Computed values

Na2Be2Ni7ScAl12O36 (P1); r2SCAN; calculated direct gap Eg^dir: 0.55 eV
Co4NiB (Cmcm); r2SCAN; ΔEf: -0.05 eV per atom
ZnAl2SiN4 (Cmc21); r2SCAN; total magnetic moment per atom: 0.00 μ_B/atom
β-V2O(PO4) (I41/amd); r2SCAN+U; theoretical density: 3.92 g/cm3; electronic density of states at the Fermi level N(EF): 0.059 per eV per atom
NaLiNb2O4 (P-3m1); r2SCAN; theoretical density: 5.69 g/cm3; signed distance to the hull of all other phases (positive above): 3 meV/atom; energy of cohesion: 5.89 eV per atom
TiRu3B2 (Pnma); r2SCAN; volume: 11.2 A^3/atom
W3Sn2 (P-3m1); r2SCAN; ΔEf: 0.05 eV per atom
FeGa4 (I-43d); r2SCAN; site magnetic moment (max.): 1.88 Bohr magnetons; spontaneous magnetization: 0.26 T; magnitude of the spin polarisation P at the Fermi energy: 76 %; energy gain of the FM state over the most stable alternative spin configuration: 83 meV per magnetic atom
FeRu3 (P63/mmc); r2SCAN; site magnetic moment (max.): 2.59 Bohr magnetons; spontaneous magnetization: 0.22 T; magnitude of the spin polarisation P at the Fermi energy: 16 %; energy gain of the FM state over the most stable alternative spin configuration: 6 meV per magnetic atom
Sb2TeS2 (R3m); r2SCAN+rVV10; G: 21 GPa; Young's modulus: 52 GPa
Hf3MoN6 (Pna21); r2SCAN; volume: 13.0 A^3/atom
Co9Ge4B2 (I-42m); r2SCAN; site magnetic moment (max.): 0.94 Bohr magnetons; spontaneous magnetization: 0.50 T; magnitude of the spin polarisation P at the Fermi energy: 14 %; energy gain of the FM state over the most stable alternative spin configuration: 20 meV per magnetic atom
Ni2NbSi (Pmn21); r2SCAN; volume: 12.6 A^3/atom
NiPtCu (I4mm); r2SCAN; G: 73 GPa; Young's modulus: 196 GPa
Pd10In7 (Cm); r2SCAN; G: 29 GPa; Young's modulus: 81 GPa
CaLaO2 (P-3m1); r2SCAN; volume: 19.4 A^3/atom
Ga2HfTaN5 (Pca21); r2SCAN; total magnetic moment per atom: 0.00 μ_B/atom
InGaSe2 (R3m); r2SCAN+rVV10; ΔEf: -0.64 eV per atom
Zr4PtB6 (Cmmm); r2SCAN; incompressibility: 226 GPa
Fe8Ge (R-3); r2SCAN+rVV10; volume: 11.7 A^3/atom
BaCo2NbN3 (P21/m); HSE06; calculated band gap Eg: 0.00 eV
K2Mn7Fe4O20(OH)2 (P1); r2SCAN+U; total magnetic moment per atom: 0.30 μ_B/atom
Be2SeS (I-42d); diffusion Monte Carlo on cohesion (with LDA's fixed nodes, against r2SCAN); diffusion Monte Carlo correction to the cohesive energy: -0.16 eV per atom
Ti4VN4(0 0 1) slab (I4/m); r2SCAN; workfunction: 2.99 eV
HfNbMn3Ge(10-12) slab (P63mc); r2SCAN; specific surface energy: 2.22 J m-2
Li2CdGe(1 1 0) slab (F-43m); r2SCAN+D4; workfunction: 2.07 eV
Co2Ni (P-3m1); r2SCAN+rVV10; ΔEf: 0.01 eV per atom
NiIn2O4 (Imma); r2SCAN+U; total magnetic moment per atom: 0.00 μ_B/atom
TaNbO5 (Pmc21); r2SCAN+rVV10; total magnetic moment per atom: 0.00 μ_B/atom
Zn7Fe22O40 (P1); r2SCAN+U; G: 71 GPa; Young's modulus: 189 GPa
MoTcBr7 (C2/m); r2SCAN+rVV10; volume: 26.3 A^3/atom
BaRh2SiS6 (P-1); r2SCAN; ΔEf: -1.07 eV per atom